Crystal  Space group  Theory  Mean separation ⟨d⟩ between platinum and its 6 closest neighbors [Å]
barium platinate  C2/m  DFT-r2SCAN  2.042